Compound  Space group  System  Theory  Remark  Result
Al_3 cluster on the clean TaC(100) surface  -  most stable flat-lying geometry  r2SCAN+rVV10  -  smallest Al-Al separation within the cluster 2.99 Å; shortest bond length to surface C 1.99 Å; Bader charge transfer from the cluster to the support (positive when the cluster loses electrons) 1.83 e; m_s of the cluster (Hirshfeld, net) 0.0 μB; adhesion energy relative to the free cluster frozen in its supported geometry (positive = bound) 7.85 eV
zinc-blende InP  F-43m  interstitial Au, in the lowest form on its migration path  GGA-PBEsol  a rival form or path lies close; the same calculation in r2SCAN missed its lab check  defect relaxation volume in charge state +1 at E_F = E_VBM 18.8 Å^3; trace of the relaxation volume tensor for q = +1, E_F at the CBM 31.7 Å^3
adsorbate-free Co(0001) surface  -  ordered monolayer of the phosphonic acid C11H26NO3P (R-PO(OH)2 → RPO3H* + ½ H2, R = 11-aminoundecyl), 1-molecule cell, 3.17 molecules/nm²  r2SCAN+rVV10 on rev-vdW-DF2 geometries  this kind of calculation missed its lab check; such changes were mostly too negative  work-function modification Δϕ due to the coating -1.68 eV
low-cristobalite SiO2(101) (single-silanol coverage: 4.9 nm⁻²)  -  band of the Si-O stretch of O bonded to Hf and Si (mixed with the Hf-O stretch of O bonded to Hf and Si; one mode per cell) at the reacting site after the step Hf-O-H* + ZnEt2 → Hf-O-ZnEt* + C2H6 (earlier: HfCl4 binds at O-H and loses Cl as HCl, then H2O replaces the grafted group's Cl with OH, releasing HCl (three times)), cell area 1.6 nm²  r2SCAN+rVV10  the product may have lower forms  mean bond distance of the stretching bonds 1.610 Å; Cartesian harmonic force constant k coupling the two atoms along their bond 26.4 eV/Å²; proportion of the band due to the named motion 60 %
4H-silicon carbide  -  F-Ge pair (F_C–Ge_Si), most stable geometry for each charge state  r²SCAN  its two charges lie on unlike sites or axes; not checked against measurements  (3+/1+) defect level above the top of the valence band 0.46 eV; pressure derivative of the (+3/+1) level position above the valence-band maximum -2 meV/GPa; pressure coefficient of E_C − ε(+3/+1) 4 meV/GPa
Si(100)(2×1)-Cl, one Cl atop each dimer atom  -  etch step (*Si)2(*SiCl)SiCl + Br(g) → Si-Br-Si, with the radical bridging the two atoms whose bond has parted (Br• breaking the Si-Si dimer bond), 1.18 nm² surface cell  r2SCAN+rVV10  without the halogen atom's spin-orbit coupling  ZPE contribution to the adsorption energy of the unreacted adsorbed state 0.01 eV
hydroxylated monoclinic ZrO2(-111), with 2.3 terminal OH, 2.3 bridging OH and 2.3 H2O per nm²  -  etch step *Zr + *OH + HI(g) → *Zr-I + H2O(g) (HI turning OH into H2O), 1.33 nm² cell  r2SCAN+rVV10  -  dipole moment change Δμ_z per cell (z pointing out of the surface, after minus before the step, any volatile product removed) -0.31 e Å
bare molybdenum (110) substrate  -  band of the Mo-N stretch of NH2 bonded to Mo and N (mixed with the skeletal bend at NH bonded to two Mo and N; antisymmetric Mo-N stretch of NH bonded to two Mo and N; one mode per cell) at the reacting site after the step N2H4 → NHNH2* + H* (N2H4 dissociates at a bond to H), cell area 1.1 nm²  GGA-PBEsol  such values missed their lab check in r2SCAN+rVV10; the product may have lower forms  vibrational frequency in the harmonic approximation 407 1/cm